First-principles data

compound & space group & theory & result \\
\hline
BiSc$_{2}$Y$_{2}$P & I4mm & r2SCAN & states at Fermi level with spin-orbit coupling 0.58 per eV per atom \\
NaInGeTe4 & I-4 & r2SCAN+rVV10 shifted to the HSE06 gap & calculated onset above band gap 0.66 eV; onset of direct absorption at 10 per μm 2.45 eV; direct absorption at 589 nm 0.49 per μm; efficiency of an ideal solar cell 0.5 μm thick by direct absorption 13.5 % \\
HfSc$_{2}$MnS$_{6}$ & R3 & r2SCAN & energy of formation -1.8 eV per atom \\
Zr$_{2}$Hf$_{3}$YN$_{6}$ & C2/m & r2SCAN & mean Bader basin volume (Y) 12.2 Å³; mean Bader basin volume (Hf) 10.9 Å³; mean Bader basin volume (Zr) 12.4 Å³; mean Bader basin volume (N) 12.8 Å³ \\
SmCsSe$_{4}$ & P4/nbm & r2SCAN+rVV10 & electron mass (in the ab plane) 0.35 m_e; electron mass (along c) 2.4 m_e \\
TaEuCa$_{2}$O$_{6}$ & Pc & r2SCAN & volume 13 Å³ per atom \\
ordered ScTe$_{0.75}$Se$_{0.25}$ & Cmmm & r2SCAN & energy of formation -1.4 eV per atom \\
ordered Rb$_{0.4}$Na$_{0.6}$I & C2/m & r2SCAN+rVV10 & hole mass (at 15° from c) 0.79 m_e; hole mass (at 15° from the normal to the bc plane) 3.4 m_e; hole mass (along b) 8.2 m_e \\
ThV$_{2}$O$_{7}$·2H$_{2}$O & P$\bar{1}$ & r2SCAN shifted to the HSE06 gap & refractive index at long wavelengths 1.93; electronic permittivity 3.71; refractive index at 589 nm 1.97; birefringence at long wavelengths 0.103; birefringence at 589 nm 0.108; Abbe number 26 \\
NbMnBa$_{2}$O$_{6}$ & I4/mmm & r2SCAN+U & volume 13 Å³ per atom \\
PtPd$_{2}$Fe$_{3}$ & Cmmm & r2SCAN & permittivity at 633 nm (ε1) -7.4; permittivity at 633 nm (ε2) 26 \\
C$_{5}$H$_{5}$F$_{5}$O$_{2}$Zn & P$\bar{1}$ & r2SCAN+rVV10 & electron density of states mass 16 m_e; effective density of conduction states at 300 K 1.6e+21 per cm³; distance to the next conduction band 0.01 eV; hole mass 10 m_e; hole density of states mass 11 m_e; effective density of valence states at 300 K 9.7e+20 per cm³ \\